DFT results

Calculations on an H atom (neighbours In at 1.79 Å (which has 4 O), In at 2.31 Å (5 O); nearest O at 2.82 and 2.83 Å) at an O vacancy holding two H (charge +2; as one H on metal and a hydroxyl; the missing O was bonded to 4 In; nearest metals In at 1.9 Å, In at 2.4 Å, In at 2.5 Å, In at 2.9 Å and Zn at 3.5 Å) in In-Zn-O in the amorphous phase (In:Zn at. ratio 2:1) with LAK on r2SCAN geometries (remark: such values missed their lab check, which had only other elements; a learned potential made the glass) yield a ²H quadrupole coupling constant C_Q of 0.063 MHz and an electric-field-gradient (EFG) asymmetry η of 0.08.